Computed values

DFT (r2SCAN) predicts that the Cu2GeSe3(010) surface (space group Cmc21, No. 36) (10.1-Å-thick slab) has a γ_surf of 0.3 J/m². r2SCAN+D3(BJ) predicts that the Li3LaAs2(10-10) surface (space group P-3m1, No. 164) (14.9-Å-thick slab) has a γ_surf of 1.4 J/m². hybrid DFT (HSE06) gives the MgZnTe2(010) surface (space group Pna21, No. 33) (13.3-Å-thick slab) a γ_surf of 0.3 J/m². HISS gives the Au4AgSn(100) surface (space group C2/m, No. 12) (9.6-Å-thick slab) (remark: doubtful: it includes the strain energy of another functional's geometry) a γ_surf of 0.7 J/m². hybrid DFT (HSE06) gives the LaRuGe(100) surface (space group P4/nmm, No. 129) (4.3-Å-thick slab) (remark: doubtful: it includes the strain energy of another functional's geometry) a γ_surf of 1.3 J/m². PET-OMat-S (machine-learned potential) predicts that the (001) surface of FeAl3 (space group P42/mnm) (6.3 Å film) has a γ_surf of 2.0 J/m². r2SCAN+rVV10 predicts that the Ba2V2O7(110) surface (space group C2/m, No. 12) (18.5-Å-thick slab) (remark: doubtful: the cells may differ in a second way, such as a distortion that only some of them made, so their differences needn't come from the stated change) has a γ_surf of 0.5 J/m². SevenNet-l3i5 (machine-learned potential) predicts that the NbRhNi2(001) surface (space group Pmmn, No. 59) (9.2-Å-thick slab) has a γ_surf of 2.2 J/m².